Ge_{B} in Al5BN6 [No. 146] (1 in 4) was studied in r2SCAN meta-GGA, where its unit cell dimension a equals 5.274 Å, its cell length c equals 14.78 Å, its mean dopant-site bond length (CN = 4) equals 2.036 Å and its ΔV/V (per-atom volumes) equals 3.384 %.